Computed values

At the PBEsol on HSE06 geometries level, the H-F pair (H(i)–F(O)) in monoclinic hafnia (charge -1, spin 1/2, on the O site with 3 Hf at a mean 2.08 Å, about C1 symmetry, nucleus: Hf with 7 O at 2.05 to 2.26 Å, 3.41 Å from the atom with the most spin) (remark: hardly checked against measurements for such a metal; this charge is never the stable one; the orbital term is left out, and may be large; the isotropic part lacks core polarization) shows an isotropic hyperfine coupling constant of ¹⁷⁷Hf of 25.8 MHz and an axial part (A∥ − A_iso)/2 of the ¹⁷⁷Hf hyperfine tensor of -0.70 MHz.
At the r²SCAN on HSE06 geometries level, a vacancy of O next to interstitial H in HfSiO4 (I41/amd) (charge 0, spin 1/2, about Cs symmetry, nucleus: Hf with 7 O at 2.10 to 2.31 Å and 1 H at 2.33 Å, 3.66 Å from the atom with the most spin) (remark: hardly checked against measurements for such a metal; this charge is never the stable one; the orbital term is left out, and may be large; the isotropic part lacks core polarization) shows an isotropic hyperfine coupling constant of ¹⁷⁷Hf of 76.8 MHz and an axial part (A∥ − A_iso)/2 of the ¹⁷⁷Hf hyperfine tensor of 8.02 MHz.
At the DD-PBE0 on HSE06 geometries level, C substituting for O in ordered Hf0.5Zr0.5O2 (Pc) (polar orthorhombic phase, Hf and Zr in alternate (001) planes, charge -1, spin 1/2, on the O site with 2 Hf and 2 Zr at a mean 2.19 Å, about C1 symmetry, nucleus: Hf with 6 O at 2.08 to 2.31 Å and 1 C at 2.23 Å, 2.23 Å from the atom with the most spin) (remark: this charge is never the stable one; the isotropic part lacks core polarization) shows an isotropic hyperfine coupling constant of ¹⁷⁷Hf of 76.7 MHz and an axial part (A∥ − A_iso)/2 of the ¹⁷⁷Hf hyperfine tensor of 11.5 MHz.